r²SCAN+rVV10 run on α-cristobalite SiO₂(101) surface with 4.9 single silanol groups per nm², band of the bend of CH bonded to two C and Hf (mixed with the C-C stretch of CH bonded to two C and Hf; the highest in wavenumber of 5 such; 2 modes per cell) at the reacting site before the step O-Hf(C5H5)(NMe2)2* → O-HfH(C5H5)(NMe2)* + MeN=CH2 (earlier: HfCp(NMe2)3 binds at O-H and loses NMe2 as HNMe2), A_cell = 1.6 nm² finished: band composition (share of the assigned motion) = 48 %
r²SCAN+rVV10 run on Si(100)-(2×1), with one NH2 and one H on each dimer, and every NH2 on the same side of the row, band of the wag of NH2 bonded to Si (mixed with the Si-N stretch of NH2 bonded to Si; the higher in wavenumber of 2 such; one mode per cell) at the reacting site after the step N-H* + MoO2Cl2 → N-MoO2Cl* + HCl, 1.2 nm² cell (remark: the product may have lower forms) finished: band composition (share of the assigned motion) = 64 %